Calculated properties

At the PET-MAD-S 1.6 (machine-learned potential) level, BaAg2InSn (I-4m2) shows an elastic stiffness c44 of 19.77 GPa, a Poisson's ratio νH in the Hill approximation of 0.359, a speed of sound (longitudinal, polycrystalline) of 3.005 km/s, an isotropic aggregate VS of 1.408 km/s and an elastic Debye temperature θD of 156.8 K.

At the hybrid DFT (HSE06) level, Cs2TeF4Br2 (I4/mmm) shows an elastic stiffness c44 of 2.19 GPa, a highest Gamma-point phonon wavenumber of the calculated cell of 484.9 1/cm, a Poisson's ratio νH in the Hill approximation of 0.364, a speed of sound (longitudinal, polycrystalline) of 2.096 km/s, an isotropic aggregate VS of 0.970 km/s and an elastic Debye temperature θD of 101.8 K.